Computed values

Compound & Case & Method & Shortest In–Se interatomic distance [Å] \\
\hline
In/1T-HfSe$_{2}$ monolayer with one upper-face Se monovacancy (one In atom, no substrate) & where the adatom comes to rest after approaching the upper face & r2SCAN+rVV10 & 3.23 \\